r2SCAN+rVV10 run on La-doped t-Hf0.5Zr0.5O2 (P42/nmc) with 6.25% cation substitution, 1.56% charge-compensating and 1.56% uncompensated O vacancies per O site, zero pressure, one Hf15Zr15La2O62 SQS (remark: the tetragonal cell is distorted, and is tetragonal only on average) finished: average length of bonds to O = 2.152 Å
r2SCAN+rVV10 run on Ca-doped wurtzite ZnO with Ca on 25% of cation sites, (0001) film, -3% biaxial strain, one Zn36Ca12O48 SQS finished: average length of bonds to O = 1.995 Å